DFT results

| crystal | system | method | remark | result |
|---|---|---|---|---|
| SiH3Cl(ads) → SiH3(ads) + Cl(ads) on Ni-terminated δ-Ni2Si(100) (axes b < a < c) | - | rev-vdW-DF2 | not checked against measurements | reaction energy (each species adsorbed separately) -0.56 eV |
| the reaction cyclo[CH2CH2CH2CH2CH2CH]* → cyclo[CH2CH2CH2CH2CHCH]* + H* on Al-terminated Al3Ti(110) | - | rev-vdW-DF2 | not checked against measurements | reaction energy (each species adsorbed separately) 0.39 eV |
| Cl loss from cyclic C(CH2CH3)(SiCl2)CHCHCHCH* to cyclic C(CH2CH3)(SiCl)CHCHCHCH* and adsorbed Cl on Si-terminated NiSi2(111) | - | r²SCAN+rVV10//rev-vdW-DF2 | not checked against measurements | reaction energy (each species adsorbed separately) -0.26 eV |
| reaction Al(C2H5)2(Cp)* → Al(C2H5)2* + (Cp)* on Al/Sc-terminated Al3Sc(111) | - | optB88-vdW//rev-vdW-DF2 | this method puts whole depositions too far uphill | reaction energy (each species adsorbed separately) -1.04 eV |
| dissociation of adsorbed CH3CH(CH3)OH into adsorbed CH3CH(CH3)O and H on Ir(111) | - | optB88-vdW//rev-vdW-DF2 | not checked against measurements | reaction energy (each species adsorbed separately) 0.05 eV |
| SiHF2* → SiF2* + H* on the Si-terminated CoSi2(111) surface | - | r²SCAN+rVV10//rev-vdW-DF2 | not checked against measurements | reaction energy (each species adsorbed separately) -0.32 eV |
| Mo (110), bare | reaction C5H13O2Si* → C3H7* + C2H6O2Si* at a full inhibitor layer of trimethoxy(propyl)silane (bound by Si(nPr)(OMe)3 → SiC5H13O2* + CH2O* + ½ H2; 2.0 per nm²), supercell area of 1.54 nm² | r²SCAN+rVV10 | this method missed its lab check on layers' densities and losses; other bonds change too; the products may lie far above their lowest places | reaction energy (to the adsorbed products) 0.28 eV |
| pristine C54-TiSi2(001) | reaction Hf(NMe2)4 → C8H23HfN4* + H* (by C-H scission; Hf(NMe2)4 = tetrakis(dimethylamido)hafnium) at a full inhibitor layer of trimethoxy(propyl)silane (bound by Si(nPr)(OMe)3 → SiC5H13O2* + CH3O*; 1.3 per nm²), supercell area of 1.57 nm² | rev-vdW-DF2//r²SCAN+rVV10 | not checked against measurements; the slab has a lower form | reaction energy (from the separated reactants to the adsorbed products) 0.14 eV |
| dissociation of adsorbed BHCl2 into adsorbed BHCl and Cl on W(110) | - | optB88-vdW//rev-vdW-DF2 | not checked against measurements | reaction energy (each species adsorbed separately) -0.85 eV |
| reaction Ni(iPr-dad)2* → Ni(CH3CH(CH3)NCHCHNC(CH3)CH3)(iPr-dad)* + H* on Ni/Si-terminated NiSi(111) | iPr-dad: 1,4-diisopropyl-1,4-diazabutadiene | RPBE//rev-vdW-DF2 | this method puts whole depositions too far uphill | reaction energy (each species adsorbed separately) -2.22 eV |
| amorphous HfO2 with 6.7 OH per nm² | reaction Hf(NMe2)4 → HfC8H24N4(H)* (in which the surface's O-H bond parts, with what it took from the surface in brackets; Hf(NMe2)4 = tetrakis(dimethylamido)hafnium) at a full inhibitor layer of hexamethyldisilazane (bound by SiMe3(NHSiMe3) + H* → SiC3H9* + SiC3H11N; 2.5 per nm²), 1.19 nm² cell | optB88-vdW//r²SCAN+rVV10 | not checked against measurements; a product has no bond to the surface, and might desorb; one patch of a glass that a learned potential made | reaction energy (from the separated reactants to the adsorbed products) -1.02 eV |
| OH-terminated amorphous SiO2 (4.1 OH nm⁻²) | reaction O-H* + RuO4 → O-RuO3(OH)* at a full inhibitor layer of CF3COOH (bound by CF3COOH + OH* → C2O2F3* + H2O; 3.4 per nm²), less one molecule per cell,, supercell area of 1.45 nm² | ωB97M-V//r²SCAN+rVV10 | not checked against measurements; its electronic state is in doubt; one patch of a glass that a learned potential made; the slab has a lower form | reaction energy (from the separated reactants to the adsorbed products) 0.73 eV |
| reaction AlH2(iPr-amd)* → AlH2* + iPr-amd* on Cu(111) | iPr-amd: N,N'-diisopropylacetamidinate | rev-vdW-DF2 | this method puts whole depositions too far uphill | reaction energy (each species adsorbed separately) 1.32 eV |
| reaction AlH(CH3)2* → AlH(CH3)* + CH3* on Al/Ni-terminated NiAl(110) precovered with 8.5 CO per nm² | A = 0.94 nm² | optB88-vdW//rev-vdW-DF2 | this method puts whole depositions too far uphill; the layer rearranges into a higher form than its reference, and a lower one may exist | reaction energy (each species adsorbed separately) 0.25 eV |
| dissociation of adsorbed MoF4 into adsorbed MoF3 and F on Mo/Si-terminated tetragonal MoSi2(110) | - | rev-vdW-DF2 | this method puts whole depositions too far uphill | reaction energy (each species adsorbed separately) 0.12 eV |
| reaction Ru(Me-amd)2(CO)2* → Ru(Me-amd)2(CO)* + CO* on Ru/Si-terminated CsCl-type RuSi(110) | Me-amd: N,N'-dimethylacetamidinate | rev-vdW-DF2 | this method puts whole depositions too far uphill | reaction energy (each species adsorbed separately) -2.85 eV |